{"compound": "ordered Mg0.5Hg0.25Zn0.25O", "space_group": "No. 107", "method": "LDA", "remark": "doubtful: it includes the strain energy of another functional's geometry", "configurational energy relative to the ordered P4mm structure containing 29% unlike pairs [meV per atom]": -3.749}